First-principles data

Q: What does r²SCAN+rVV10 give for GaN (wurtzite), Li content 12.5% and Zr content 25% of cation sites (zero stress, one Ga<sub>30</sub>Zr<sub>12</sub>Li<sub>6</sub>N<sub>48</sub> special quasirandom structure (SQS)) (remark: not checked against measurements)?
A: The cell length a is 3.330 angstrom and the c is 5.112 angstrom.

Q: What does r²SCAN+rVV10 give for perovskite SrTiO3 with 1 Ba for Sr in 4 formula units ((001) film at -1% biaxial strain, space group P4mm, pseudocubic axes a ≤ b) (remark: not checked against measurements; for one orientation of the dopants)?
A: The a-axis length is 3.885 angstrom, the cell parameter along the b axis is 3.885 angstrom, the lattice constant c is 3.969 angstrom, the cell volume per formula unit is 59.90 Å^3 and the average M–X–M angle between connected octahedra is 175.7 deg.